Simulation summary

YTiAl4 intermetallic (F-43m); WC; density of states N(E) averaged over approximately EF ± 0.2 eV 0.484 states/eV per atom
Fr2Ga2P2O (C2/m), on the lattice of Fr2Ga2As2O; PET-MAD-S 1.6 (machine-learned potential); frequency of the lowest Γ-point optical mode (negative values denote imaginary frequencies) 35.99 cm^-1